DFT results

Q: What does LC-ωPBE-D3(BJ)/SMD//B3LYP-D4 give for HF-mediated Ge–Si bond scission in the SiGe model cluster Ge(SiH3)(OH)F-SiH3 in water (3 additional explicit H₂O, etchant at 1 mol L⁻¹, associative reaction path) (remark: this method missed its lab check; ωB97M-V's barriers for Ge and SiGe are far above those from measured etch rates)?
A: The effective activation Gibbs energy at 25 °C (maximum rise above the lowest preceding minimum, reactants included) is 171.7 kJ mol⁻¹ and the log10 of the per-bond transition state theory rate in s⁻¹ at 25 °C in 1 M etchant is -17.3.

Q: What does LC-ωPBE-D3(BJ)/SMD//B3LYP-D4 give for Si-H bond scission in SiF3-H by OH⁻ with N(CH3)4⁺ in water (explicit solvation by 3 extra waters, 1 molar etchant in preassociated form, associative channel) (remark: this method missed its lab check; another path, with a much lower barrier, may be taken instead)?
A: The effective activation Gibbs energy at 25 °C (maximum rise above the lowest preceding minimum, reactants included) is 98.8 kJ mol⁻¹ and the log10 of the reaction rate per bond in 1/s from the Eyring equation at 25 °C with the preassociated etchant complex at 1 M is -4.5.

Q: What does r2SCAN-D4/SMD//B3LYP-D4 give for H3PO4-induced cleavage of the Sn-O bond in the Sn(OH)3-OZn(OH)(H2O)2 cluster model of an In, Ga, Zn or Sn oxide (e.g. IGZO or ITO), in aqueous solution (microsolvated by 3 extra waters, 1 mol/L etchant, metal binds the entering ligand first) (remark: this method missed its lab check; the metal has fewer neighbors than in many solids, so may react far more easily than its film; the metal may hold too few waters; ωB97M-V's barriers on metals are below measured ones; forms with a further bridge, which can be much lower, were left out)?
A: The effective activation Gibbs energy at 25 °C (maximum rise above the lowest preceding minimum, reactants included) is 47.2 kJ mol⁻¹ and the log10 of the per-bond transition state theory rate in s⁻¹ at 25 °C in 1 M etchant is 4.5.

Task: estimate the ωB97M-V/SMD//B3LYP-D4 result for NH3-assisted water attack on B(OH)F–OSi(OH)3 with B–O bond rupture in the aqueous phase (molecular model of borosilicate glass) (3 additional explicit H₂O, etchant at 1 mol L⁻¹, associative reaction path) (remark: this method missed its lab check).
Answer: effective activation Gibbs energy at 25 °C (maximum rise above the lowest preceding minimum, reactants included) 54.1 kJ mol⁻¹, log10 of the per-bond transition state theory rate in s⁻¹ at 25 °C in 1 M etchant 3.3 and log k_2 (Eyring, per bond, k_2 in M⁻¹ s⁻¹, 25 °C, infinite dilution) 8.6